Calculated properties

* Zn$_4$Pd$_3$Ir (#123): optB88-vdW electronic density of states near the Fermi level (within about 0.4 eV) 0.283 states/eV per atom
* CrB-type ScSi (Cmcm), Ca substituting for Sc, 1 in 14: hybrid DFT (HSE06) electronic density of states near the Fermi level (within about 0.4 eV) 0.388 states/eV per atom
* La$_2$AsSe (#141), V$_{\mathrm{La}}$[0], supercell size: 32 atoms: r²SCAN+SOC electronic density of states near the Fermi level (within about 0.4 eV) 0.316 states/eV per atom
* vanadium disulfide (#186), Bi$_{\mathrm{V}}$, on 1 of 8 sublattice sites: vdW-DF-C09 electronic density of states near the Fermi level (within about 0.4 eV) 0.607 states/eV per atom, spin polarization near the Fermi level 18.58 %, total magnetization of the cell 3.864 μB, max. atomic spin moment m$_s$ 0.991 μB